We ran GGA-PBEsol on GaInSc₂Se₆ (No. 146) (remark: doubtful: it includes the strain energy of another functional's geometry) and found that its formation energy from the elements is -1.01 eV/atom.

When BaBi₂CaGa₂ (No. 10) is calculated with GGA-PBEsol, the formation energy from the elements is -0.55 eV/atom.

We ran GGA-PBEsol on BInP₂ (No. 156) and found that its formation energy from the elements is 0.15 eV/atom.

When Eu₂Mg₁₇Ru₄ (No. 121) is calculated with PBE+U, the formation energy from the elements is 0.00 eV/atom.

We ran GGA-PBE on Al₂InN₄Y (No. 123) (remark: doubtful: it includes the strain energy of another functional's geometry) and found that its formation energy from the elements is -0.62 eV/atom.

We ran GGA-PBEsol on CoGe₂IrSi₂ (No. 166) and found that its formation energy from the elements is -0.35 eV/atom.

When CoNi2Fe (I-4m2) is calculated with MS2 (remark: doubtful: it includes the strain energy of another functional's geometry), the formation energy from the elements is -0.06 eV/atom.

We ran PET-OMat-S (machine-learned potential) on CrGe₂Hg₂ (No. 44) and found that its formation energy from the elements is 0.40 eV/atom.

When B₄N₃Sb (No. 187) is calculated with PBE+D3(BJ), the formation energy from the elements is 1.22 eV/atom.

We ran r²SCAN on KScTi2O6 (Amm2) and found that its formation energy from the elements is -3.20 eV/atom.

We ran PBE+D3(BJ) on InB2As3 (P-3m1) and found that its formation energy from the elements is 0.26 eV/atom.

When MgB2ZrO6 (R-3) is calculated with GGA-PBE, the formation energy from the elements is -2.75 eV/atom.

When Cd₄SeTe₃ (No. 156) is calculated with PET-OMAD-S (machine-learned potential), the formation energy from the elements is -0.41 eV/atom.

We ran SevenNet-0 (machine-learned potential) on BaCaTi2O6 (Fm-3m) and found that its formation energy from the elements is -3.11 eV/atom.

We ran PBE+D3 on BiSbSe3 (R3m) and found that its formation energy from the elements is -0.33 eV/atom.

We ran DFT-LDA on InSb (Pmmn) (remark: doubtful: it includes the strain energy of another functional's geometry) and found that its formation energy from the elements is 0.01 eV/atom. Experiment gives InSb (zincblende, F-43m) a formation enthalpy of -30.5 kJ/mol, or -0.158 eV/atom (300 K).

We ran GGA-PBE on HgPbS₂ (No. 115) and found that its formation energy from the elements is -0.22 eV/atom.

When Ba₂O₆ScTa (No. 123) is calculated with SevenNet-0 (machine-learned potential), the formation energy from the elements is -3.22 eV/atom.

When SrPbRhO4 (I4mm) is calculated with GGA-PBEsol, the formation energy from the elements is -1.52 eV/atom.

When GdScSi₄ (No. 119) is calculated with r²SCAN (remark: doubtful: it includes the strain energy of another functional's geometry), the formation energy from the elements is -0.46 eV/atom.

We ran GGA-PBE on N₃NbZr₂ (No. 164) and found that its formation energy from the elements is -1.51 eV/atom.

When RuCoSi4 (R-3m) is calculated with r²SCAN (remark: doubtful: it includes the strain energy of another functional's geometry), the formation energy from the elements is -0.33 eV/atom.

When V5P4Br4 (Cm) is calculated with DFT-LDA, the formation energy from the elements is -0.66 eV/atom.

We ran GGA-PBEsol on rutile (O₂Ti) and found that its formation energy from the elements is -3.14 eV/atom. Experimentally, it has a formation enthalpy of -218 kcal/mol, or -3.15 eV/atom (rutile).

When Si5C2Ge2Sn (R3m) is calculated with GGA-PBEsol, the formation energy from the elements is 0.45 eV/atom.

When cubic perovskite CsF₃Pb is calculated with GGA-PBEsol, the formation energy from the elements is -2.49 eV/atom.

When TiWGa6 (C2/m) is calculated with GGA-PBEsol (remark: doubtful: it includes the strain energy of another functional's geometry), the formation energy from the elements is -0.21 eV/atom.

When AlCuRu (No. 216) is calculated with GGA-PBE, the formation energy from the elements is 0.21 eV/atom.

When HfTaO4 (P21/c) is calculated with r²SCAN (remark: doubtful: it includes the strain energy of another functional's geometry), the formation energy from the elements is -3.29 eV/atom.

We ran SevenNet-l3i5 (machine-learned potential) on laffittite (AgAsHgS₃) and found that its formation energy from the elements is -0.13 eV/atom.

We ran SevenNet-l3i5 (machine-learned potential) on FeMn₃Sb₄ (No. 10) and found that its formation energy from the elements is -0.01 eV/atom.

We ran GGA-PBEsol on AlBiO₃ (No. 140) and found that its formation energy from the elements is -2.19 eV/atom.